Calculated properties

Crystal  Space group  Case  Theory  Remark  Result
gaseous SeH(NHtBu)  -  name: (tert-butylamido)hydridoselenium  PBE0-D3(BJ)//ωB97X-D3(BJ)  not checked against measurements; the ion is at best metastable  adiabatic ionisation energy 7.56 eV
zinc-blende GaP  F-43m  interstitial Ga, net spin 0 μB at charge +3 and 1 μB at charge +2  DD-r2SCAN  such barriers missed their lab check, and real ones can be far lower  classical barrier for hole capture at charge state +2 (configuration-coordinate diagram) 0.03 eV; Marcus barrier height for hole trapping at the defect with charge +2 0.03 eV